Computed values

| formula | system | method | remark | log10 of the gas-surface reaction rate in s⁻¹ per free site at a reactant gas pressure of 1 Torr and 400 °C | log10 of the gas-surface reaction rate in s⁻¹ per free site at a reactant gas pressure of 1 Torr and 600 °C | log10 of the gas-surface reaction rate in s⁻¹ per free site at a reactant gas pressure of 1 Torr and 800 °C | log10 of the gas-surface reaction rate in s⁻¹ per free site at a reactant gas pressure of 1 Torr and 1000 °C | log k (base 10, s⁻¹) referenced to the adsorbed state, T = 400 °C | log k (base 10, s⁻¹) referenced to the adsorbed state, T = 600 °C |
|---|---|---|---|---|---|---|---|---|---|
| otherwise H-passivated Si(001)-2×1 surface with non-rebonded SB steps | reaction Si3H8(g) → Si2H5* + SiH3* (dissociative adsorption) at two neighbouring atoms of a step's edge (bare Si and bare Si), 4.73 nm² cell | transition-state theory on HSE06-D3(BJ)//r²SCAN+rVV10 | r2SCAN+rVV10 missed its lab check on barriers; a spin crossing wasn't calculated | 0.9 | 0.8 | 0.8 | 0.9 | 7.3 | 8.4 |